ordered GeSe0.5Te0.5, two-dimensional crystal by HSE06 (remark: doubtful) => E_vac − E_CBM 3.37 eV
InSe, sheet, +0.8% uniaxial strain along a shortest lattice vector by PBE0@PBE => E_vac − E_CBM 3.92 eV
InSiTe3, sheet, -3% biaxial strain in its plane by LDA => E_vac − E_CBM 4.33 eV
NbSe2Cl2, sheet, +1% uniaxial strain in its plane, at right angles to a shortest lattice vector by HLE17 => E_vac − E_CBM 5.48 eV
ordered In0.75Ga0.25Te, two-dimensional crystal, +1.5% uniaxial strain along the shortest lattice vector by LDA => E_vac − E_CBM 4.50 eV
W2MoS6, two-dimensional crystal by LDA => E_vac − E_CBM 4.41 eV
CdBr2, two-dimensional crystal, in the unit cell of CdCl2 by LDA => E_vac − E_CBM 3.85 eV
PbI2, sheet, -0.5% biaxial strain in its plane by rSCAN => E_vac − E_CBM 3.82 eV